First-principles data

According to transition-state theory on r2SCAN+rVV10, the reaction O-Co(iPr-amd)* + HCOOH → O-Co(O2CH)* + HiPr-amd (co-reactant's ligand exchange; following O-H* + Co(iPr-amd)2 → O-Co(iPr-amd)* + HiPr-amd; the grafted Co is bonded to one O and one OH of the surface; iPr-amd = N,N'-diisopropylacetamidinato) on α-cristobalite SiO2(101) with 4.9 single silanols per nm² (1.63 nm² cell) (remark: this method missed its lab check on barriers; a lower path may exist; the products lie above the transition state; the reference surface isn't in its lowest form; the reference surface relaxed to a lower form) has a log10 of the rate constant of crossing the barrier in s⁻¹ (from the adsorbed state, 100 °C) of 10.8, a log10 of the rate constant of crossing the barrier in s⁻¹ (from the adsorbed state, 200 °C) of 11.3, a log10 of the rate constant of crossing the barrier in s⁻¹ (from the adsorbed state, 300 °C) of 11.6 and a log10 of the rate constant of crossing the barrier in s⁻¹ (from the adsorbed state, 400 °C) of 11.8.

According to r2SCAN meta-GGA, N on S's site in zinc-blende ZnS in F-43m (charge -1, Td symmetry, local vibrational mode: the highest of 2, 3-fold degenerate) has a share of the mode's kinetic energy (on the defect's N) of 0.91, a share of the mode's kinetic energy (on a Zn 1.96 Å from the defect's N, the highest in share of 3 such) of 0.02, a share of the mode's kinetic energy (on a Zn 1.96 Å from the defect's N, the 2nd highest in share of 3 such) of 0.02 and a share of the mode's kinetic energy (on a Zn 1.96 Å from the defect's N, the 3rd highest in share of 3 such) of 0.02.

At the r2SCAN meta-GGA level, an unsupported (001) film with a thickness of 2.95 nm, made of niobium arsenide (NbAs) in I41md, no. 109 (Nb-terminated upper face, dissimilar lower face, 20 atomic layers) (remark: not checked against measurements; magnetic here, unlike the bulk, perhaps spuriously) shows an excess energy over the bulk crystal (0 K) of 0.148 eV/atom and an excess energy per nominal surface area (0 K) of 1.97 J/m².

At the HSE06 hybrid DFT level, the H interstitial at Si3N4/polar GaN interfaces (in a-Si3N4, 5.0 Å from interface 1 with the Ga face (0001) of GaN, relaxed with 1 N bond(s) at charge +1 and 1 Si bond(s) at charge -1) (remark: one site in one model; its depth differs with its charge; this method missed its lab check; includes rebonding) shows a mass-weighted displacement ΔQ between the charge states (+1/-1) of 5.4 amu^½ Å.

At the r2SCAN meta-GGA level, a Zn atom (bonded to 4 O; 3.44 Å from the defect) at interstitial H (charge -1; as a hydroxyl; nearest metals Zn at 2.5 Å, Zn at 2.6 Å, Zn at 2.7 Å, In at 2.9 Å and Zn at 3.2 Å) in non-crystalline In-Zn oxide of metal composition In:Zn = 1:1 (remark: not checked against measurements; a learned potential made the glass; it may ionize in a larger cell; metals trap two of the electrons, and in HSE06 such forms are almost never as stable as charge +1; without the cell's charged background, about 0.2 eV higher per unit of positive charge; with the core hole its sign may differ) shows an initial-state Zn 1s binding-energy shift (relative to its element's mean in the defect-free film) of 0.16 eV and an initial-state Zn 1s binding-energy shift (relative to the same atom without the defect) of -0.01 eV.

According to ωB97M-V//r2SCAN+rVV10, HBr adsorption on the bare tetragonal-phase SrTiO3(001) slab, SrO termination (coverage 0.83 per nm², reacted: split into Br (on Sr) and H (on O), 1 Br-H bond opened) (remark: not checked against measurements; the real surface's reconstruction is left out; other products may be lower) has a reactive adsorption energy from the gas (negative if exothermic) of -2.90 eV.

At the PBEsol on HSE06 geometries level, a complex of a S dopant on a N site and a Hf dopant on an Al site in wurtzite aluminum nitride in P63mc, no. 186 (q = +1, S = 1/2, approximate Cs symmetry) shows a net spin on all the Al atoms of 0.25 electrons, a net spin on all the Hf atoms of 0.45 electrons, a net spin on all the N atoms of 0.22 electrons and a net spin on all the S atoms of 0.08 electrons.

According to LDA on r2SCAN+rVV10 geometries, a shorted capacitor of wurtzite Al0.67Sc0.33N (0001) between Pt(111) electrodes (8 cation planes thick, ordered alloy with zigzag chains of the rarer cation, fcc Pt strained to fit the film, single domain, with 1/3 F added for each outermost cation at its top interface, at the bottom electrode) (remark: the same calculation in r2SCAN+rVV10 missed its lab check; an interface reacted; includes any change in the interface's bonding) has a change in the electron barrier on polarization switching (pointing away from the electrode minus toward it) of -0.41 eV.

According to binary-encounter-Bethe (BEB) theory on G0W0 levels//ωB97X-D3(BJ), gaseous WF2(NH2) (name: amidodifluorotungsten) (remark: not checked against measurements; a ground state's spin is unsure) has an electron-impact ionization rate coefficient (Maxwellian electrons, kT = 2 eV) of 8e-16 m³/s, an electron-impact ionization rate coefficient (Maxwellian electrons, kT = 3 eV) of 4.2e-15 m³/s, an electron-impact ionization rate coefficient (Maxwellian electrons, kT = 5 eV) of 1.9e-14 m³/s and an electron-impact ionization rate coefficient (Maxwellian electrons, kT = 10 eV) of 8.2e-14 m³/s.

At the DD-PBE0 on HSE06 geometries level, a P-vacancy complex in germanium-I (at the measured lattice, charge -2, spin 1/2, about Cs symmetry, nucleus: Ge with 4 Ge at 2.46 to 2.53 Å, 2.53 Å from the atom with the most spin, mean of 2 alike) (remark: probably depends on the cell's size; sensitive to the k-mesh; the isotropic part lacks core polarization) shows an isotropic ⁷³Ge hyperfine coupling a of -23.4 MHz and an axial ⁷³Ge hyperfine coupling b (A∥ = a + 2b) of -3.02 MHz.

According to r2SCAN meta-GGA, a complex of a vacancy on the N sublattice and a Ca dopant on a Ga site in wurtzite gallium nitride in P63mc, no. 186 (minimum-energy configuration at every charge state) (remark: not checked against measurements) has a lowest principal value of the elastic dipole (positive if it expands the crystal) (charge +2, Fermi level at the valence band top) of 11.7 eV, a middle principal value of the elastic dipole (positive if it expands the crystal) (charge +2, Fermi level at the valence band top) of 21.0 eV and a highest principal value of the elastic dipole (positive if it expands the crystal) (charge +2, Fermi level at the valence band top) of 21.7 eV.

According to RPBE on rescaled rev-vdW-DF2 geometries, a layer of atomic N on the Si/Ti-terminated C54-TiSi2(131) surface (axes a < b < c, 9.5 N atoms/nm²) (remark: the same calculation in rev-vdW-DF2 missed its lab check on pure metals; the layer reconstructs the surface, and other reconstructions may be lower) has a mean adsorption energy per N atom (N taken from gaseous NH3 minus 3/2 H2, negative if exothermic) of 0.09 eV.

According to r2SCAN+rVV10//rev-vdW-DF2, dissociation of adsorbed SiICH3 into SiCH3* and I* on Si-terminated Mo5Si3(110) (remark: not checked against measurements) has a reaction energy (each species adsorbed separately) of -0.74 eV.

According to r2SCAN on r2SCAN+rVV10 geometries, a surface Si atom (bonded to 3 Si, and to S of the adsorbate; 0.2 Å above the adsorbate-free surface's top heavy atom) beside reacted H2S (split into SH (on Si) and H (on Si)) on unpassivated Si(111) surface in the 2×2 adatom–rest-atom structure (adsorption density 0.65 nm⁻²) (remark: the real surface's full reconstruction is left out; other products may be lower) has a Bader charge of Si (ground state) of 0.70 e and a Bader charge of Si (with the core hole, counting its charge) of -0.40 e.

According to HSE06 hybrid DFT, a Mg dopant on a Bi site in Aurivillius-phase strontium bismuth tantalate in Cmc21, no. 36 (remark: this charge state isn't settled) has a distance from the Mg atom to its nearest neighbour, O (charge +3) of 1.97 Å and a displacement of the Mg atom from the lattice site (charge +3) of 0.46 Å.

According to r2SCAN+rVV10 on rev-vdW-DF2 geometries, an ordered monolayer of the amine C4H11N (R-NH2 → RNH2*, R = butyl) on clean RuO2(110) (coverage 2.55 molecules nm⁻², 1 per surface cell) (remark: not checked against measurements; r2SCAN+rVV10's magnetism here may be an artefact) has a work function of the uncoated surface of 5.60 eV.